Calculated properties

[r²SCAN+U] YFeCrO5 (P21/c): Y-site Vzz = -5.42 ×10²¹ V/m², asymmetry parameter η of the Y EFG tensor = 0.65, Fe-site Vzz = 5.15 ×10²¹ V/m², asymmetry parameter η of the Fe EFG tensor = 0.49, Cr-site Vzz = -7.52 ×10²¹ V/m², asymmetry parameter η of the Cr EFG tensor = 0.21
[r²SCAN shifted to the HSE06 gap] SV (Cmcm, orthorhombic): zero-frequency electronic refractive index = 2.99, ε∞ = 8.93, refractive index n (λ = 589 nm) = 3.30, Δn(λ → ∞) = 0.228, double refraction for 589 nm light = 0.319, Vd = 6.5
[DFT (r2SCAN)] Sr4RuO6 (R-3c): electron effective mass in the ab plane = 6.7 m_0, me*[001] = 8.5 m_0
[DFT (r2SCAN)] AuFe4Pd5 (P4/mmm, tetragonal): net magnetization = 1.17 T, P(EF) = -63 %
[DFT (r2SCAN)] In2Ni9Ta (P4/mmm, tetragonal): per-atom electron population of the occupied Ta(5d) states = 4.1, centre of gravity of the occupied Ta 5d states with respect to the Fermi energy = -3.47 eV, per-atom electron population of the occupied Ni(3d) states = 8.9, centre of gravity of the occupied Ni 3d states with respect to the Fermi energy = -1.82 eV, per-atom electron population of the occupied In(5s) states = 1.3, centre of gravity of the occupied In 5s states with respect to the Fermi energy = -6.65 eV
[r²SCAN+rVV10] Nb2IrSe6 (C2/m): Ir 5d PDOS at EF (states/eV/Ir atom) = 0.073, Nb 4d PDOS at EF (states/eV/Nb atom) = 0.49, Se 4p PDOS at EF (states/eV/Se atom) = 0.093
[r²SCAN+U] MnO6PaRe (P-31c, trigonal): E_form = -2.6 eV/atom
[DFT (r2SCAN)] CuFe2InSe4 (I-42m, tetragonal): electron effective mass in the ab plane = 0.96 m_0, me*[001] = 0.60 m_0
[DFT (r2SCAN)] Y3Zr2Zn3 (Immm): maximum ρλ over the transport axes = 40.7 ×10⁻¹⁶ Ω m²
[DFT (r2SCAN)] LaPdGa6 (P4/mmm): interband contribution to ε2 at 0.5 eV = 87, interband contribution to ε2 at 0.75 eV = 54, interband contribution to ε2 at 1 eV = 36, interband contribution to ε2 at 1.25 eV = 29, interband contribution to ε2 at 1.5 eV = 20, interband contribution to ε2 at 2 eV = 23
[DFT (r2SCAN)] AuFe2Pt3 (P4/mmm, tetragonal): iron site moment = 3.33 μ_B
[r²SCAN+rVV10] Br6GaIn3 (Cmc21, orthorhombic): energy above the ground-state hull = 47 meV per atom, atomization energy per atom = 2.78 eV/atom, ρ = 4.25 g/cc